DFT-r2SCAN run on spinel cadmium chromium sulfide (Fd-3m) finished: Cd RMS displacement per axis at 0 K = 0.040 Å, Cr RMS displacement per axis at 0 K = 0.041 Å, S RMS displacement per axis at 0 K = 0.048 Å
r²SCAN+rVV10 and r²SCAN run on orthorhombic C12H6N2O4Pb (Pmn21) finished: stiffness matrix element C11 = 186 GPa, stiffness matrix element C12 = 36.9 GPa, stiffness matrix element C13 = 35.3 GPa, stiffness matrix element C22 = 24.3 GPa, stiffness matrix element C23 = 18.0 GPa, stiffness matrix element C33 = 35.6 GPa